When gallium on the zinc site (site 1 of 5) in CdSSe5Zn5 (space group P3m1, no. 156) (1 out of 15) is calculated with HSE06 hybrid DFT (remark: doubtful), the M_tot per cell is 0.500 μ_B and the maximum local spin moment is 0.154 μ_B.

When neutral antisite yttrium on the strontium sublattice in CoLaSrY2 (space group P4/mmm, no. 123) (supercell size: 30 atoms, reference: pure elements) is calculated with HSE06 hybrid DFT (remark: doubtful: it includes the strain energy of another functional's geometry), the E_form is 0.00 eV.

When a two-dimensional (2D) nanosheet of MoS3SeV (space group Cm, no. 8) (1L) is calculated with r2SCAN+D3(BJ)+SOC, the formation enthalpy is -0.88 eV per atom.

We ran SevenNet-l3i5 (machine-learned potential) on a neutral ruthenium-site vacancy in GeRuTa (space group P-6m2, no. 187) (supercell size: 36 atoms, reference: pure elements) and found that its E_form is 1.21 eV.

When gallium on the platinum site in Al2Cu2PtRhTi2 (space group P-4m2, no. 115) (1 out of 4) is calculated with vdW-DF-C09 (remark: doubtful: it includes the strain energy of another functional's geometry), the energy of substitution is 1.75 eV.

When a neutral N vacancy (site 4 of 5) in In4Ga2N5As (space group P1) (24-atom cell) is calculated with rev-vdW-DF2, the D(E) averaged from about 0.4 eV below to about 0.4 eV above E_F is 0.173 states/eV per atom.

We ran PBEsol+SOC on a N2SbU2(100) slab (space group I4/mmm, no. 139) (t_film = 7.6 Å) (remark: doubtful) and found that its work function is 3.63 eV.

When BiSbTa10 (space group C2/m, no. 12) is calculated with SevenNet-l3i5 (machine-learned potential) (remark: doubtful: it relaxed to a cell whose proportions differ from the given one's by over 8%), the Voigt–Reuss–Hill shear modulus is 21.48 GPa, the E_Hill is 61.98 GPa, the frequency of the highest optical mode at Γ in the computed cell is 192.8 cm-1, the ΔH_mix relative to Ta5Bi (Cmmm) and Ta5Sb (Cmmm) is 2.826 meV/atom, the ν_H is 0.443 and the longitudinal wave velocity of the polycrystalline aggregate is 3.660 km/s.

When Nb2W5 (space group R-3m, no. 166) is calculated with SevenNet-0 (machine-learned potential), the Voigt–Reuss–Hill shear modulus is 46.74 GPa, the E_Hill is 132.8 GPa, the c11 is 353.0 GPa, the c12 is 258.4 GPa, the c13 is 231.6 GPa and the c33 is 354.2 GPa.

We ran DFT (PBEsol) on a neutral Zn-on-Ga antisite in RuPdZnGa (space group F-43m) (32-atom cell) and found that its D(E) averaged from about 0.4 eV below to about 0.4 eV above E_F is 0.408 states/eV per atom.

When a GePtSi2Zr2(100) slab (space group Pmn21, no. 31) (t_film = 4.0 Å) is calculated with r2SCAN meta-GGA, the γ_surf is 1.52 J/m².

We ran r2SCAN meta-GGA on Ca2Sc3Se6 (space group C2/m, no. 12) and found that its formation enthalpy is -2.10 eV per atom.

When indium on the hafnium site in HfTe4Ti (space group P2/m, no. 10) (1 out of 4) is calculated with r2SCAN+rVV10, the D(E) averaged from about 0.4 eV below to about 0.4 eV above E_F is 0.341 states/eV per atom.

We ran DFT (PBEsol) on barium on the calcium site in Ca2PtRh3 (space group R-3m, no. 166) (1 out of 8) and found that its D(E) averaged from about 0.4 eV below to about 0.4 eV above E_F is 0.868 states/eV per atom.

When an Ag2Pd(001) slab (space group I4/mmm, no. 139) (t_film = 5.9 Å) is calculated with HSE06 hybrid DFT, the D(E) averaged from about 0.2 eV below to about 0.2 eV above E_F is 0.245 states/eV per atom.

We ran r2SCAN+rVV10 on a CoNiZr2(010) slab (space group P21/m, no. 11) (t_film = 8.0 Å) and found that its theoretical band gap is 0.00 eV.